Simulation summary

According to r2SCAN, Ti3N (R-3c, rhombohedral) has a theoretical band gap of 0.00 eV.
According to MACE-MPA-0 (machine-learned potential), ordered Ga0.6Al0.4P0.8Sb0.2 (R3m, rhombohedral) has an energy of formation of -0.41 eV per atom.
At the r2SCAN level, a neutral Hg vacancy (site 2 of 2) in Cd4Hg2SSe5 (R3) (24-atom cell, from the pure elements) shows a defect formation energy of 2.69 eV.
At the PBEsol level, a ZnCoMn2(1 1 0) slab (P4mm, tetragonal) (4.0 Å thick film) shows a work function of 4.65 eV.
At the LDA level, a C substitutional on N (CN) in Zn2Ta3N (P4132, cubic) (1/4 substitution) (remark: doubtful: it includes the strain energy of another functional's geometry) shows a substitution energy of 2.12 eV.
At the r2SCAN level, a neutral Ba vacancy in BaCoF6 (R-3m) (32-atom cell) shows a theoretical widest gap near the Fermi level of 0.339 eV and a theoretical gap between filled and empty levels of 0.000 eV.
At the HSE03 level, SrCu2SiS4 (I-42m) shows a theoretical band gap of 2.41 eV. In the lab, SrCu2SiS4 (trigonal) shows a band gap of 3.4 eV.
According to r²SCAN+SOC, an In6Rh5(0 0 1) slab (Immm, orthorhombic) (13.6 Å thick film) has a work function of 4.49 eV.
According to HSE12s, a W3Zr3N4(1 0 0) slab (C2, monoclinic) (7.8 Å thick film) (remark: doubtful: it includes the strain energy of another functional's geometry) has a surface energy of 2.10 J/m².
According to r²SCAN+D3(BJ), a Ga substitutional on Ge (GaGe) (site 2 of 2) in ordered Hf0.5Zr0.5GeO4 (Pm, monoclinic) (1/8 substitution) (remark: doubtful) has a net spin moment of the cell of 0.358 μB and a largest spin moment on one atom of 0.027 μB.
According to PBEsol, Li3ClI2 (Imm2, orthorhombic) has a hole mass (harmonic mean over directions) of 1.050 m_e, a shear modulus (Hill average) of 5.90 GPa, a Young's modulus (Hill average) of 16.00 GPa, a Poisson's ratio (Hill average) of 0.356 and a longitudinal speed of sound in a polycrystal of 2.904 km/s.
At the SG4 level, Sn substituting for Si in Rh2Si (Pnma) (1 in 8) shows a density of states within about 0.4 eV of the Fermi level of 0.689 states/eV per atom.
At the r²SCAN+D3(BJ) level, an In substitutional on Sn (InSn) (next to 2 S and 4 Se) in ordered Sn0.75Ge0.25S0.75Se1.25 (Pm, monoclinic) (1/6 substitution) shows a theoretical widest gap near the Fermi level of 0.515 eV and a theoretical gap between filled and empty levels of 0.000 eV.
According to vdW-DF3-opt1, a Si substitutional on Ga (SiGa) (site 1 of 2) in GaIn2As3 (R3, rhombohedral) (1/4 substitution) has a theoretical gap between filled and empty levels of 0.000 eV.
At the LDA level, the (010) surface of Cd4HgSeTe4 (Cm) (4.5 Å film) shows a surface energy of 0.29 J/m².
At the BEEF-vdW level, a Si substitutional on Al (SiAl) (10-fold site) in Al2Ni (I4/mmm, tetragonal) (1/20 substitution) shows a density of states within about 0.4 eV of the Fermi level of 0.377 states/eV per atom.
At the PBEsol level, ordered Cd0.5Zn0.5Si0.5Ge0.5As2 (I-4, tetragonal) shows a mean electron mass of 0.04 electron masses.
At the LDA level, Br substituting for Se (8-fold site) in CmSe2 (P4/nmm) (1 in 16) (remark: doubtful) shows a net spin moment of the cell of 55.3 μB.
At the SCAN+rVV10 level, the (001) surface of YIrO4 (P21/c) (7.2 Å film) (remark: doubtful: it includes the strain energy of another functional's geometry) shows a surface energy of 1.54 J/m².
According to r2SCAN, a P substitutional on Si (PSi) (site 7 of 7) in SiC (Cm, monoclinic) (14.3% P-doped) has a density of states within about 0.4 eV of the Fermi level of 0.074 states/eV per atom.
According to HISS+SOC, a sheet of HfSeHBr (R3m) (2 layers) (remark: doubtful) has an electron affinity of 5.01 eV.
At the r2SCAN level, a Ga3CuEu(1 0 0) slab (I4mm, tetragonal) (4.2 Å thick film) (remark: not the ground state) shows a spin polarisation near the Fermi level of 27.80 % and a largest spin moment on one atom of 6.941 μB.
According to r²SCAN+D3(BJ), ordered Ta0.25Nb0.75Pt3 (Fmm2, orthorhombic) (remark: doubtful: it includes the strain energy of another functional's geometry) has an energy of mixing from TaPt3 and NbPt3 in the Pmmn structure of -0.131 meV/atom.
At the vdW-DF3-opt2 level, a ZnCaGe(11-20) slab (P-6m2, hexagonal) (4.2 Å thick film) (remark: doubtful: it includes the strain energy of another functional's geometry) shows a surface energy of 1.07 J/m².
According to r2SCAN, a Pd4PtMg(1 0 0) slab (Cmmm, orthorhombic) (3.9 Å thick film) has a density of states within about 0.2 eV of the Fermi level of 1.157 states/eV per atom.
According to r²SCAN+rVV10, Fe substituting for Ir in CaIrO3 (Cmcm) (1 in 6) has a density of states within about 0.4 eV of the Fermi level of 0.320 states/eV per atom, a spin polarisation near the Fermi level of 15.37 %, a net spin moment of the cell of 2.537 μB and a largest spin moment on one atom of 3.875 μB.
According to MS0, Pt2RhTa3 (P4/mmm, tetragonal) has a density of states within about 0.4 eV of the Fermi level of 0.587 states/eV per atom.
According to r²SCAN+rVV10, a Co substitutional on vanadium (Co_V) (next to 6 N) in V2Zr4C3N3 (P3m1, trigonal) (1/6 substitution) has a density of states within about 0.4 eV of the Fermi level of 0.300 states/eV per atom, a spin polarisation near the Fermi level of 12.25 % and a largest spin moment on one atom of 2.019 μB.
At the HSE06 level, a neutral Sn-on-Sc antisite (SnSc) (12-fold site) in Sn2Sc6Ge (P31m, trigonal) (27-atom supercell) shows a density of states within about 0.4 eV of the Fermi level of 0.707 states/eV per atom.
According to SG4, the (10-10) surface of Ti3Nb3GeSi2 (P-62m) (11.8 Å film) (remark: doubtful: it includes the strain energy of another functional's geometry) has a surface energy of 2.83 J/m².
At the HSE06 level, the (110) surface of Mg3AgCu2 (P4/mmm) (6.6 Å film) shows a theoretical band gap of 0.00 eV.
At the r2SCAN level, a P substitutional on Sb (PSb) (site 2 of 4) in ordered In0.8Al0.2As0.2Sb0.8 (Imm2, orthorhombic) (1/12 substitution) shows a substitution energy of -0.19 eV.